crystal	case	method	remark	(0/-1) charge transition level above the VBM of GaN [eV]
complex of one nitrogen vacancy and 2 fluorine atoms near the interface of Si3N4 on the polar surfaces of GaN	1.4 Å into the GaN from interface 1, the Ga face, (0001), of GaN against Si3N4	HSE06 hybrid DFT	one site in one model; a metastable level; the defect moves or rebonds away from this site; this method missed its lab check	2.77